DFT results

At the r²SCAN level, the (10-11) surface of PrPd6Si4 (P-6m2) shows a γ$_{surf}$ of 1.34 J/m².
According to r²SCAN, the (100) facet of rock-salt SnP has a γ$_{surf}$ of 0.47 J/m².
According to r²SCAN+U, the (100) facet of perovskite KNiF$_{3}$ has a γ$_{surf}$ of 0.61 J/m².
At the PBEsol level, the (101) surface of NaPd3Si2 (Imma) shows a γ$_{surf}$ of 1.33 J/m².